With HSE06 on r²SCAN geometries, we obtain for an O atom (bonded to 2 Ga and 1 Zn at 1.83 to 1.95 Å) in amorphous InGaZnO4 of low density (5.24 g/cm³) (defect-free, quenched sample 4) (remark: such values missed their lab check; a learned potential made the glass) an oxygen-17 quadrupolar coupling C_Q of 5.60 MHz.